Computed values

At the r2SCAN on HSE06 geometries level, Mg on Hf's site next to interstitial H in HfO2 in Pca21 (charge 0, spin 1/2, about C1 symmetry) (remark: this charge is never the stable one; the electron may be partly the host's own) shows a net spin on all the H atoms of 0.00 electrons, a net spin on all the Hf atoms of -0.03 electrons, a net spin on all the Mg atoms of -0.01 electrons and a net spin on all the O atoms of 1.03 electrons.
At the r2SCAN meta-GGA level, an O atom (bonded to 1 In and 2 Ga; 2.98 Å from the defect) at interstitial H (charge +1; as a hydroxyl; nearest metals Ga at 2.4 Å, Ga at 2.5 Å, Ga at 2.9 Å, In at 3.0 Å and Ga at 3.1 Å) in amorphous indium-gallium oxide (1:5 In:Ga) (remark: not checked against measurements; a learned potential made the glass; includes a lasting rearrangement of the glass; without the cell's charged background, about 0.2 eV higher per unit of positive charge; with the core hole its sign may differ) shows an initial-state O 1s binding-energy shift (relative to its element's mean in the defect-free film) of 0.22 eV and an initial-state O 1s binding-energy shift (relative to the same atom without the defect) of 0.22 eV.
At the r2SCAN + T-matrix and Boltzmann transport level, W at the In position in GaInZnO₄ in R3m, #160 (ordered configuration, +2 charge state, spin moment 1 μ_B, carrier scattering excluded, defect density 1e20 cm⁻³) (remark: this method missed its lab check on dopants that give free carriers; leaves out scattering by the defect's spin or reorientation; the change in the bonds probably reaches beyond the atoms calculated; the real, disordered material conducts heat much less well) shows a mean phonon-defect scattering rate from the mass change alone (0.5 THz) of 0.0059 ns⁻¹, a mean phonon-defect scattering rate from the mass change alone (1 THz) of 0.10 ns⁻¹, a mean phonon-defect scattering rate from the mass change alone (1.5 THz) of 0.70 ns⁻¹, a mean phonon-defect scattering rate from the mass change alone (2 THz) of 5.5 ns⁻¹, a mean phonon-defect scattering rate from the mass change alone (3 THz) of 14 ns⁻¹ and a mean phonon-defect scattering rate from the mass change alone (4 THz) of 28 ns⁻¹.
According to TASK on r2SCAN geometries, β-Ga₂O₃ (space group C2/m) doped with 1.6×10²¹ cm⁻³ Mn (4.17% substitution on the Ga sublattice) (neutral dopants periodically arranged on C_s sites with 6-fold oxygen coordination, undoped lattice constants from r2SCAN, SOC omitted) (remark: not checked against measurements; another form is close in energy, and other methods may prefer it) has a mean energy of the lowest minority-spin Mn d level in the conduction band (above the valence band edge) of 5.22 eV, a bottom of the lowest minority-spin Mn d level in the conduction band (above the valence band edge) of 5.05 eV, a top of the lowest minority-spin Mn d level in the conduction band (above the valence band edge) of 5.38 eV, a filling of the lowest minority-spin Mn d level in the conduction band of 0.0 % and a share on Mn of the lowest minority-spin Mn d level in the conduction band of 89 %.
According to r2SCAN meta-GGA, a Zn atom (bonded to 4 O; 2.33 Å from the defect) at interstitial H (charge -1; as a hydroxyl; nearest metals Zn at 2.3 Å, Zn at 2.4 Å, Ga at 2.6 Å, Zn at 2.8 Å and Ga at 3.1 Å) in amorphous In-Ga-Zn oxide (In:Ga:Zn = 1:2:1) (remark: not checked against measurements; a learned potential made the glass; metals trap two of the electrons, and in HSE06 such forms are almost never as stable as charge +1; without the cell's charged background, about 0.2 eV higher per unit of positive charge; with the core hole its sign may differ) has an initial-state Zn 1s binding-energy shift (relative to its element's mean in the defect-free film) of 0.14 eV and an initial-state Zn 1s binding-energy shift (relative to the same atom without the defect) of 0.08 eV.
According to DFT (PBEsol), the band of the umbrella of CH3 bonded to Si (3 modes per cell) at the reacting site before the step O-SiMe3* + Sn(NMe2)4 → O-Sn(NMe2)3* + SiMe3(NMe2) (earlier: SiMe3(NMe2) binds at O-H and loses NMe2 as HNMe2) on SiO₂(101) (α-cristobalite, 4.9 single silanols/nm²) (1.6 nm² per periodic cell) (remark: such values missed their lab check in r2SCAN+rVV10) has a harmonic wavenumber (intensity-weighted mean) of 1216 cm-1.
According to r2SCAN+rVV10, a near-interfacial H_i defect in the a-SiO₂/single-layer MoS₂ heterostructure (ML MoS₂, d = 0.4 Å from interface 2, coordinated by 1 O for q = +1 and by 1 S for q = -1) (remark: one site in one model; the same calculation in HSE06 missed its lab check) has an effective correlation energy U (charge 0) of -0.18 eV.
According to r2SCAN meta-GGA, a Ga atom (bonded to 4 O; 3.87 Å from the defect) at interstitial H (charge -1; as H on metal; nearest metals Ga at 1.7 Å, In at 2.0 Å, Ga at 2.6 Å, In at 3.6 Å and Ga at 3.7 Å) in amorphous indium-gallium oxide (3:1 In:Ga) (remark: not checked against measurements; a learned potential made the glass; usually not the lowest form at this charge; without the cell's charged background, about 0.2 eV higher per unit of positive charge; with the core hole its sign may differ) has an initial-state Ga 1s binding-energy shift (relative to its element's mean in the defect-free film) of -0.23 eV and an initial-state Ga 1s binding-energy shift (relative to the same atom without the defect) of -0.10 eV.
According to PBEsol on HSE06 geometries, Hf on Al's site next to Mg on Al's site in θ-Al2O3 in C2/m (charge +1, spin 1/2, on the Al site with 6 O at a mean 1.93 Å and the Al site with 6 O at a mean 1.93 Å, about C1 symmetry, nucleus: Mg with 6 O at 1.97 to 2.09 Å, part of the defect, 2.08 Å from the atom with the most spin) (remark: HSE06, which gave the structure, may spread the hole too far) has a quadrupole coupling eQVzz/h of ²⁵Mg of 4.54 MHz and a net spin on the atom (in its Voronoi cell) of -0.002 electrons.
At the rev-vdW-DF2 level, the reaction Ni(dmap)2* → Ni(dmap)* + dmap* on Ni/Si-terminated NiSi(111) precovered with 7.8 Ni per nm² (1.54 nm² cell, dmap: 1-dimethylamino-2-propoxide) (remark: this method missed its lab check on clean surfaces' barriers; the barrier may be too high, as the path starts above the reactants' lowest state; the clean surface was searched harder than the layer; DFT didn't follow the whole path; it binds differently on the clean surface) shows an energy of the transition state less that on the clean surface, both relative to the gas of 1.56 eV.
At the PBE0-D3(BJ)//ωB97X-D3(BJ) level, the electron-impact appearance of Pt(CO)₂⁺ from gaseous Pt(CO)₂(py), with neutral py and 2 e⁻ as co-products (py: pyridine) (remark: not checked against measurements) shows a thermochemical threshold energy at 0 K of 9.66 eV.
At the r2SCAN meta-GGA level, SrF₂ in Fm3̄m, #225 (C1 fluorite lattice, fully relaxed shear along [100] on the (001) plane) (remark: past the first instability in r2SCAN) shows a strain energy (at 49% shear strain) of 352.8 meV/atom.
According to r2SCAN meta-GGA, a Ga atom (bonded to 4 O; 2.76 Å from the defect) at interstitial H (charge -1; as a hydroxyl; nearest metals Zn at 2.3 Å, Zn at 2.7 Å, Zn at 2.7 Å, Ga at 2.8 Å and In at 2.8 Å) in amorphous multicomponent oxide with In, Ga and Zn cations in a mole ratio of 1:1:4 (remark: such values missed their lab check; a learned potential made the glass; metals trap two of the electrons, and in HSE06 such forms are almost never as stable as charge +1; includes a lasting rearrangement of the glass; the sign means little, as η is near 1) has a quadrupole coupling C_Q of ⁷¹Ga of -5.8 MHz and a field-gradient asymmetry η of 0.97.
At the PBEsol ΔSCF on r2SCAN+rVV10 geometries level, a Mo atom (bonded to 6 C) of intact adsorbed Mo(CO)6 on bare Cu(100) (coverage 0.99 per nm²) (remark: not checked against measurements; at best metastable, as a reacted form is lower; less sure for a transition metal in a compound) shows a core-level Mo 3d5/2 binding-energy shift (relative to Mo bonded to 6 C in gaseous hexacarbonylmolybdenum, after adding the adsorbate-free surface's work function) of -1.72 eV.
According to rev-vdW-DF2, an ordered monolayer of the amine C12H27N (R-NH2 → RNH2*, R = dodecyl) on bare Ti(0001) (3.85 molecules per nm², 2 per cell) (remark: not checked against measurements; r2SCAN+rVV10's magnetism here may be an artefact; without spin, though the layer may be magnetic) has a reaction energy per molecule (from the uncoated surface and the gas, negative if favourable) of -2.07 eV and a reaction energy per area (from the uncoated surface and the gas, negative if favourable) of -8.0 eV/nm².
According to DFT (PBEsol), polar orthorhombic (Pca21) ZrO2 with Ba on 6.25% of the cation sites and Ta on 12.5% of the cation sites (stress-free, one quasi-random Zr26Ta4Ba2O64 cell) has a mean static permittivity (at fixed strain) of 28.8, a static permittivity along the long axis a (at fixed strain) of 25.3, a static permittivity along b (at fixed strain) of 32.2 and a static permittivity along the polar axis c (at fixed strain) of 29.0.
According to DFT-LDA, P42/nmc-phase Hf₀.₇₅Zr₀.₂₅O₂ whose cation sites are 12.5% Gd and whose O sites are 3.12% vacant, the vacancies compensating the dopant (no applied stress, one SQS realization with cell contents Hf₂₁Zr₇Gd₄O₆₂) (remark: not checked against measurements; the cell is held, and may deform if free; nearer to cubic than to tetragonal) has a mean optical permittivity of 5.19.
At the HSE06 on r2SCAN geometries level, an O atom (bonded to 4 Zn at 1.94 to 2.04 Å) in amorphous indium-zinc oxide (1:2 In:Zn) (melt-quench model no. 7, without defects) (remark: such values missed their lab check; a learned potential made the glass; the sign means little, as η is near 1) shows a quadrupole coupling C_Q of ¹⁷O of -1.23 MHz.
According to HSE06 hybrid DFT, O vacancy with added H near the amorphous HfO₂/amorphous InGaZnO₄ interface (1.1 Å deep in a-HfO₂, measured from interface 1) (remark: one site in one model; the defect moves or rebonds away from this site; a lower state of another sort isn't counted; a lower structure may be missing; the passivant doesn't stay bonded at the defect; includes a wider rearrangement of the stack; not checked against measurements) has a passivation reaction energy (negative if exothermic) exchanging atoms with H2 molecules (Fermi level at mid-gap of amorphous InGaZnO4) of -2.19 eV.
At the LAK with a full core hole on r2SCAN geometries level, the O atom (of those within 4 Å) whose 1s level changes most at an O vacancy (charge +2) in amorphous multicomponent oxide with In, Ga and Zn cations in a mole ratio of 2:1:2 (remark: such values missed their lab check; a learned potential made the glass; some sites include a lasting rearrangement of the glass) shows a shift of the onset of the O K-edge absorption (relative to the same atom without the defect, mean over the 3 sites where it's bonded to 2 In and 2 Zn) of -0.39 eV, a shift of the onset of the O K-edge absorption (relative to the same atom without the defect, mean over the 3 sites where it's bonded to 3 In and 1 Zn) of 0.10 eV, a shift of the onset of the O K-edge absorption (relative to the same atom without the defect, mean over the 4 sites where it's bonded to 1 In, 1 Ga and 1 Zn) of -0.06 eV, a shift of the centroid of the O K-edge absorption (relative to the same atom without the defect, mean over 31 sites) of -0.07 eV, a shift of the centroid of the O K-edge absorption (relative to the same atom without the defect, lowest of 31 sites) of -0.67 eV and a shift of the centroid of the O K-edge absorption (relative to the same atom without the defect, highest of 31 sites) of 0.48 eV.
According to r2SCAN+rVV10, GaN(101̄0) whose top Ga and N atoms carry one OH and one H respectively, after F has displaced 4.1 OH per nm² (0.99 nm² slab cell) has a mean Bader charge before the modification (surface Ga bonded to 1 F of the added atoms) of 1.75 e, a mean Bader charge after the modification (surface Ga bonded to 1 F of the added atoms) of 1.80 e, a mean length of the intact back bonds to N before the modification (surface Ga bonded to 1 F of the added atoms) of 1.946 Å and a mean length of the intact back bonds to N after the modification (surface Ga bonded to 1 F of the added atoms) of 1.937 Å.
At the r2SCAN+rVV10 level, the reaction Sn-O + HCl → Sn-Cl + H-O of one molecule with one Sn-O bond in amorphous SnO2 (at one 1.97 Å bond picked for a low product, with the attacked Sn bonded to 5 O, and the leaving O to 2 Sn at an angle of 142° to the bond) (remark: this method missed its lab check on reaction energies; a learned potential made the glass; other bonds change too; the search is unsure in glasses with a metal; the molecule falls apart with no barrier; the attacked bond doesn't fully break) shows a reaction energy (from the free gas and the empty glass, negative if favourable) of -0.51 eV.
According to PBEsol ΔSCF on HSE06 geometries, an Al atom (bonded to 1 O at 1.79 Å, 1 C at 1.99 Å and 2 Al at 2.57 to 2.59 Å; 1.2 Å from the defect's centre; 1.2 Å into the amorphous Al2O3 from the interface at the C face (000-1) of 4H-SiC) at an O vacancy (charge -1; spin moment 1 μB; 1.8 Å into the amorphous Al2O3 from the interface at the C face (000-1) of 4H-SiC) in a stack of Al2O3 on 4H-SiC(0001) (remark: atoms' shifts narrowly missed their lab check; one small model of the interface; the frozen core made Al's shifts 12% off in test molecules) has an initial-state part of the Al 2p shift (relative to the mean line inside the amorphous Al2O3 without the defect) of -1.38 eV and a final-state (screening) part of the Al 2p shift (relative to the mean line inside the amorphous Al2O3 without the defect) of -1.07 eV.
At the r2SCAN+rVV10 level, layered hexagonal (held flat) AlN with Mg on 16.7% of the cation sites and Ti on 16.7% of the cation sites (clamped to the wurtzite phase's (0001) plane at 0% biaxial strain, one quasi-random Al32Mg8Ti8N48 cell) shows a mean Bader charge of Al of 2.52 e, a mean Bader charge of Mg of 1.70 e, a mean Bader charge of Ti of 2.04 e and a mean Bader charge of N of -2.30 e.
At the HSE06 hybrid DFT level, a pair made of Mg at the B position and C at the B position in cubic BN (energetically preferred configuration in each charge state) (remark: not checked against measurements) shows a lowest principal value of the elastic dipole (positive if it expands the crystal) (charge +1, Fermi level at the valence band top) of 18.0 eV, a middle principal value of the elastic dipole (positive if it expands the crystal) (charge +1, Fermi level at the valence band top) of 22.0 eV and a highest principal value of the elastic dipole (positive if it expands the crystal) (charge +1, Fermi level at the valence band top) of 24.1 eV.
According to HSE06 hybrid DFT, Cr at the Mg position in MgO (charge 0, spin 2, about D4h symmetry, nucleus: Mg with 6 O at 2.05 to 2.11 Å, 4.23 Å from the atom with the most spin, mean of 4 alike) (remark: the isotropic part lacks core polarization) has a principal ²⁵Mg hyperfine value (smallest in size) of -0.40 MHz, a principal ²⁵Mg hyperfine value (middle in size) of -0.40 MHz and a principal ²⁵Mg hyperfine value (largest in size) of -0.65 MHz.
According to DFT (PBEsol), O diffusion along the coincidence interface of Rh(111) with β-Si3N4(0001) (matched at 25:3 surface cells, rotated by 30°, Si3N4 strained by 2% and 2%) (remark: the same calculation in r2SCAN missed its lab check; an idealized interface; metastable, as the host can rebuild around the defect) has an energy of the interstitial O above the most stable state of O there of 0.19 eV.
According to RPBE, 2-atom Mn nanocluster on bare Si-Co-Si-terminated CoSi₂(111) (lowest-energy geometry found, no chemical reaction with the support) (remark: the same calculation in r2SCAN+rVV10 missed its lab check) has a binding energy per atom against isolated adatoms (positive if bound) of -0.66 eV, an energy to detach one atom as an isolated adatom of -1.32 eV and a binding energy per atom against free atoms (positive if bound) of 3.27 eV.
At the LC-ωPBE-D3(BJ)/SMD//B3LYP-D4 level, hydrolytic cleavage of the hafnium–oxygen bond of the HfO₂ model compound Hf(OH)₃-OHf(OH)₃ by H₃O⁺ in aqueous acid (explicit solvation by 4 extra waters, 1 molar etchant, hydrolytic mechanism) (remark: this method missed its lab check; includes the metal's uptake of water; the metal may hold too few waters; forms with a further bridge, which can be much lower, were left out) shows a Gibbs energy of the reactant complex relative to the separated reactants (25 °C) of -149.3 kJ/mol, a Gibbs energy of the transition state relative to the separated reactants (Hf-O breaks, 25 °C) of -89.7 kJ/mol and a Gibbs energy of the product complex relative to the separated reactants (25 °C) of -129.7 kJ/mol.
At the ωB97M-V//ωB97X-D3(BJ) level, the gas-phase dissociative ionization e⁻ + Mo(vtms)(CO)5 → Mo(CO)5⁺ + SiMe3(vinyl) + 2 e⁻ (vtms: vinyltrimethylsilane) (remark: not checked against measurements; far from the other functionals) shows a thermochemical threshold energy at 0 K of 9.11 eV.
According to HSE06 on r2SCAN geometries, a Zn atom (bonded to 4 O; 3.81 Å from the defect) at interstitial H (charge +1; as a hydroxyl; nearest metals Zn at 2.5 Å, Ga at 2.5 Å, Zn at 2.5 Å, Zn at 2.6 Å and Ga at 2.8 Å) in amorphous gallium-zinc oxide (1:1 Ga:Zn) (remark: such values missed their lab check; a learned potential made the glass; includes a lasting rearrangement of the glass) has a quadrupole coupling C_Q of ⁶⁷Zn of 16.8 MHz.
At the HISS level, a regular Si-Si bond with an added H atom near the SiO₂/Si₀.₅Ge₀.₅(001) interface, Si₀.₅Ge₀.₅ strained to Si (z = 1.6 Å into Si₀.₅Ge₀.₅, with z = 0 at interface 1) (remark: one site in one model; its depth differs with its charge; the same calculation in HSE06 missed its lab check) shows a transition level above valence band of Si0.5Ge0.5 (+1/-1) of 0.56 eV.